DFT results

uncovered (111) face of copper, surface Cu atom (bonded to 9 Cu, and to N of the adsorbate; 0.1 Å above the adsorbate-free surface's top heavy atom; one of 2 alike) beside intact adsorbed ethylenediamine, surface coverage 1.14 nm⁻²; r2SCAN on r2SCAN+rVV10 geometries; net Bader charge of the copper atom in the ground state 0.15 e; Bader charge on Cu in the core-hole state, including the charge of the hole 0.65 e